rhombohedral GaAl$_3$As$_3$Bi in R3m, (11$\bar{2}$0) face, 6.2 Å film
functional: hybrid DFT (HSE06)
theoretical energy gap: 0.58 eV

orthorhombic HfW in Cmmm, (100) face, 11.7 Å film
functional: DFT (PBE)
theoretical energy gap: 0.00 eV

trigonal MgZn$_2$S$_2$Se in P3m1, P at the Se position (PSe), under +1.5% of biaxial strain in the (0001) plane (on the ordered crystal's own axes), 1 in 4
functional: DFT (PBE)
remark: doubtful: the moment doesn't fit the electron count, so bands are partly filled on this k-mesh
total spin moment m$_s$ of the cell: 0.554 μ_B
highest spin magnetic moment among all atomic sites: 0.116 μ_B

rhombohedral elemental bismuth, (0001) face, 7.8 Å film
functional: DFT (PBE)
work function φ: 3.88 eV
experiment: Bi (α-As type, R-3m): work function = 4.3 eV

ε-diindium trisulfide, (10$\bar{1}$1) face, 11.0 Å film
functional: HSE06@PBE
theoretical energy gap: 1.71 eV
experiment: bulk In2S3 (I41/amd): band gap = 2.1 eV

tetragonal palladium monosilicide in P4/nmm, (001) face, 10.1 Å film
functional: DFT (PBE)
mean nearest-neighbour (NN) spacing: 2.455 Å
extent of the slab's atomic coordinates along the surface normal: 8.174 Å
minimum nearest-neighbour distance: 2.392 Å

trigonal Ga$_3$PAsSb in P3m1
functional: DFT-LDA
a: 4.024 Å
c-axis length: 9.881 Å

MgZn2Si3N6 in P31m
functional: r²SCAN+D3(BJ)-ATM
remark: doubtful
directionally averaged hole effective mass (harmonic mean): 0.869 m₀

4H-carborundum in P6$_3$mc, neutral F interstitial (F$_\text{i}$), 32-atom cell, C-rich
functional: PW91
remark: doubtful: it includes the strain energy of another functional's geometry
defect formation enthalpy ΔH$_f$: 2.00 eV

tetragonal magnesium monoxide in P4$_2$/mnm, (100) face, 8.3 Å film
functional: r²SCAN+D4
theoretical energy gap: 3.69 eV
experiment: bulk MgO (Fm-3m): band gap = 7.8 eV (direct)

W3ZrGeSi4 in Cm
functional: MACE-MPA-0 (machine-learned potential)
modulus of rigidity (Hill average): 86.85 GPa
E$_{Hill}$: 225.5 GPa
maximum phonon frequency at Γ (simulation cell): 353.6 cm-1
enthalpy of mixing ΔH$_{mix}$ from the C2/m end members W$_3$Ge$_2$Si$_4$ and W$_3$Zr$_2$Si$_4$: -2.644 meV/atom
ν (Hill average): 0.298
v$_L$ (polycrystal): 5.444 km s⁻¹

hexagonal ordered AlSe$_{0.5}$S$_{0.5}$ in P$\bar{6}$m2
functional: hybrid DFT (HSE06)
theoretical max. energy gap near E$_F$: 2.010 eV
theoretical HOMO-LUMO gap: 2.010 eV

Pt3SSe5 in R3
functional: r²SCAN+rVV10
DOS within ~0.4 eV of E$_F$: 0.124 states/eV per atom

monoclinic ordered Ga$_{0.5}$Al$_{0.5}$Sb in Cm
functional: PET-MAD-S 1.6 (machine-learned potential)
remark: without LO-TO splitting
highest-frequency Γ mode without LO–TO splitting: 263 cm-1

orthorhombic iron monoboride in Pnma, (001) face, 5.9 Å film
functional: revPBE
theoretical energy gap: 0.00 eV
experiment: bulk FeB (Pnma): band gap = 0 eV (a metal, no gap)

monoclinic lanthanum orthotantalate in P2/c, (010) face, 17.0 Å film
functional: DFT (PBEsol)
IP: 6.83 eV